BSc3N4 (Imm2, No. 44) was studied in r²SCAN, where its density ρ equals 3.374 g/cm^3, its average distance from each atom to its closest neighbor equals 1.839 Å, its a-axis length equals 3.186 Å, its cell length b equals 10.08 Å, its lattice constant c equals 6.184 Å and its mean bond length between the B site and its 3 nearest neighbours equals 1.664 Å. PdY (Cmcm, No. 63) was studied in GGA-PBEsol, where its density ρ equals 7.516 g/cm^3, its average distance from each atom to its closest neighbor equals 2.873 Å, its a-axis length equals 3.675 Å, its cell length b equals 10.37 Å, its lattice constant c equals 4.528 Å and its mean bond length between the Pd site and its 9 nearest neighbours equals 2.932 Å. Within r²SCAN, Fe5Ta4Ge (P4/mmm, No. 123) is found to have a density ρ of 12.61 g/cm^3, an average distance from each atom to its closest neighbor of 2.626 Å, an a-axis length of 3.100 Å, a lattice constant c of 14.74 Å and a mean bond length between the Ta site and its 8 nearest neighbours of 2.665 Å. Within GGA-PBEsol, GaCo3Mn2S8 (R-3m, No. 166) (remark: not the ground state) is found to have a density ρ of 4.595 g/cm^3, an average distance from each atom to its closest neighbor of 2.263 Å, an a-axis length of 6.769 Å, a lattice constant c of 16.75 Å and a mean bond length between the Co site and its 6 nearest neighbours of 2.250 Å.